formula; space group; case; theory; result
Ir₃Si; No. 140; molybdenum substituting for iridium (12-fold site), 1 out of 24; vdW-DF-cx; density of electronic states g(E) within roughly 0.4 eV on either side of the Fermi level 0.640 states/eV per atom
BaPdSnSi2; I4mm; neutral Si-on-Sn antisite, 25-atom cell; SCAN; density of electronic states g(E) within roughly 0.4 eV on either side of the Fermi level 0.337 states/eV per atom
IrCu2Al4; Cmmm; -; DFT-PBEsol; "density of electronic states g(E) within roughly 0.4 eV on either side of the Fermi level 0.227 states/eV per atom; G_Hill 88.59 GPa; E_Hill 221.4 GPa; Poisson's ratio from the Hill-averaged bulk and shear moduli 0.249"
HfN₆NbTi₄; No. 99; -; N12; density of electronic states g(E) within roughly 0.4 eV on either side of the Fermi level 0.435 states/eV per atom
Co₂InSc; No. 123; neutral antisite scandium on the indium sublattice, simulation box of 32 atoms; BEEF-vdW; density of electronic states g(E) within roughly 0.4 eV on either side of the Fermi level 0.563 states/eV per atom
B₄CoFe₆Mn; No. 35; neutral carbon interstitial, simulation box of 36 atoms; HISS; "density of electronic states g(E) within roughly 0.4 eV on either side of the Fermi level 0.228 states/eV per atom; spin polarization around the Fermi energy -13.73 %; net magnetic moment of the simulation cell (spin only) 61.43 μB; maximum atom-resolved spin moment 3.459 μB"
Ta3Mo5; Im-3m; -; hybrid DFT (HSE06); density of electronic states g(E) within roughly 0.4 eV on either side of the Fermi level 0.480 states/eV per atom
CdPd8Te6; Cm; close pair; DFT (r2SCAN); density of electronic states g(E) within roughly 0.4 eV on either side of the Fermi level 0.484 states/eV per atom